K2HgBr2Cl2 in C2/m | r2SCAN meta-GGA | mean distance from Cl to its nearest neighbour 2.460 Å | mean distance from Br to its nearest neighbour 3.021 Å
RbTaSI2Cl2 in C2 | DFT (PBEsol) | mean distance from Cl to its nearest neighbour 2.377 Å | mean distance from I to its nearest neighbour 2.755 Å
TlGaCl5F in P1 | r2SCAN meta-GGA | mean distance from Cl to its nearest neighbour 2.388 Å
In2PbI5Cl in P1 | DFT (PBEsol) | mean distance from Cl to its nearest neighbour 2.559 Å
K2HfF4Cl2 in C2/m | r2SCAN meta-GGA | mean distance from Cl to its nearest neighbour 2.502 Å
CsVOCl4 in C2 | r2SCAN meta-GGA | mean distance from Cl to its nearest neighbour 2.270 Å
AgTlSnClF5 in P1 | r2SCAN meta-GGA | mean distance from Cl to its nearest neighbour 2.442 Å
RaSnCl3F3 in P1 | r2SCAN meta-GGA | mean distance from Cl to its nearest neighbour 2.424 Å
I8BrCl3 in P1 | r²SCAN+D3(BJ) | mean distance from Cl to its nearest neighbour 2.561 Å